Calculated properties

Calculations on glassy Ge29Sb40Te31 (at.%) with r²SCAN with HSE06's shift (remark: a learned potential made the glass) yield an index of refraction at 1550 nm of 5.551. Calculations on glassy Si62C38 (at.%, 2.430 g/cc) with r²SCAN+rVV10 (remark: a learned potential made the glass) yield a harmonic specific heat at 100 K of 0.210 kJ/(kg K), a harmonic specific heat at 150 K of 0.386 kJ/(kg K), a harmonic specific heat at 200 K of 0.537 kJ/(kg K), a harmonic specific heat at 250 K of 0.658 kJ/(kg K), a harmonic specific heat at 300 K of 0.753 kJ/(kg K) and a harmonic specific heat at 400 K of 0.880 kJ/(kg K). With r²SCAN+rVV10, we obtain for glassy (TiO2)0.479(Al2O3)0.198(HfO2)0.323 (remark: a learned potential made the glass) an average Born effective charge of Al of 3.16 e, an average Born effective charge of Hf of 5.02 e, an average Born effective charge of O of -2.33 e and an average Born effective charge of Ti of 4.69 e. With r2SCAN, we obtain for melt-quenched amorphous Zr52Pt34Fe14 (at.%) (remark: a learned potential made the glass) a material density of 10.742 g cm⁻³, a CN_avg of 12.09, an average bond length of 2.984 Å and a formation energy of -0.665 eV per atom. Calculations on N on O's site in amorphous ZnSnO3 (mean over sites) with r2SCAN (remark: the same calculation in HSE06 failed its lab check; a learned potential made the glass) yield an E(1+/0) - E_VBM of 0.51 eV, an acceptor ionization energy (0/1−) of 0.92 eV and an E(1+/1−) - E_VBM of 0.71 eV. Calculations on a lanthanum-on-germanium substitution (La_Ge) in glassy Ge33.33O66.67 (at.%) with HSE06 (remark: this method missed its lab check; a learned potential made the glass) yield a site-to-site standard deviation of the vertical transition level (0 → -1) relative to the valence band maximum of 0.45 eV and a site-to-site standard deviation of the vertical transition level (-1 → 0) relative to the valence band maximum of 0.28 eV. Calculations on glassy Sb18Se82 (at.%) with r²SCAN+rVV10 (remark: a learned potential made the glass; its conductivities tend to be high) yield a glass-limit thermal conductivity at 300 K from Cahill's formula of 0.24 W/(m K), a Cahill minimum lattice thermal conductivity κ_min at high temperature of 0.24 W/(m K), a longitudinal elastic wave speed of 2.09 km/s and a shear wave speed of 1.12 km/s. With r²SCAN+rVV10, we obtain for glassy Si0.77Mg0.23O0.83N0.626 (remark: a learned potential made the glass) a material density of 2.851 g cm⁻³, a Young's modulus of 147.142 GPa, an average cation CN of 4.137, an average bond length of 1.785 Å and a formation energy of -2.098 eV per atom.